{"compound": "gas-phase reaction [AlMe2I]2 → 2 AlMe2I", "method": "ωB97M-V//PBE0-D3(BJ)", "ΔG_rxn at 500 K and 1 bar [kJ mol⁻¹]": 14, "ΔG_rxn at 700 K and 1 bar [kJ mol⁻¹]": -25}